{"compound": "La3N6V2", "space_group": "No. 139", "system": "dilute Al solute", "method": "DFT (r2SCAN)", "remark": "it replaces V; with a chemical potential of -2.29 eV for the replaced atom", "impurity solution energy relative to its pure element [eV]": -1.79}
{"compound": "CoGa3", "space_group": "No. 136", "system": "dilute Mn solute", "method": "DFT (r2SCAN)", "remark": "it replaces Co; with a chemical potential of -0.75 eV for the replaced atom", "impurity solution energy relative to its pure element [eV]": -0.36}
{"compound": "TiW7", "space_group": "No. 229", "system": "dilute Ga solute", "method": "DFT (r2SCAN)", "remark": "it replaces W; with a chemical potential of -0.02 eV for the replaced atom", "impurity solution energy relative to its pure element [eV]": 0.70}
{"compound": "L10 FePt", "space_group": "No. 123", "system": "dilute Nb solute", "method": "DFT (r2SCAN)", "remark": "it replaces Fe; with a chemical potential of -0.43 eV for the replaced atom", "impurity solution energy relative to its pure element [eV]": -1.32}
{"compound": "B2 MnNi", "system": "dilute La solute", "method": "DFT (r2SCAN)", "remark": "it replaces Mn; with a chemical potential of -0.47 eV for the replaced atom", "impurity solution energy relative to its pure element [eV]": 2.22}
{"compound": "Ti3Te4", "space_group": "C2/m", "system": "dilute Ni solute", "method": "r2SCAN+rVV10", "remark": "it replaces Ti; with a chemical potential of -0.99 eV for the replaced atom", "impurity solution energy relative to its pure element [eV]": 0.59}
{"compound": "Te4V3", "space_group": "No. 12", "system": "dilute Cr solute", "method": "DFT (r2SCAN)", "remark": "it replaces V; with a chemical potential of -0.92 eV for the replaced atom", "impurity solution energy relative to its pure element [eV]": -0.68}
{"compound": "Ga2Rh2Sr", "space_group": "No. 70", "system": "dilute Cu solute", "method": "DFT (r2SCAN)", "remark": "it replaces Rh; with a chemical potential of -1.02 eV for the replaced atom", "impurity solution energy relative to its pure element [eV]": 0.55}